Computed values

We ran r²SCAN+rVV10 on Fd-3m TiW (111) [bcc (111)]/P63/m Si3N4 (10-10), fit 2 (remark: this method failed a lab check: work of separation) and found that its work of separation (WoS) is 3.65 J/m².
When P63/mmc WS2 (0001)/Pmc21 AlGaN2 (100) [wurtzite (11-20)] is calculated with r²SCAN+rVV10 with HSE06 band edges, the VBO (WS2 relative to AlGaN2) is 1.42 eV and the CBO (WS2 relative to AlGaN2) is -1.46 eV.
We ran r²SCAN+rVV10 with HSE06 band edges on P42/mnm MgF2(110) on Fm-3m KH(100), fit 2 and found that its VBO (MgF2 relative to KH) is -4.67 eV and its CBO (MgF2 relative to KH) is 0.455 eV.
When P63/mmc Re (10-10)/Cmcm DyCl3 (010) is calculated with r²SCAN+rVV10 (remark: this method failed a lab check: work of separation), the work of separation (WoS) is 0.408 J/m².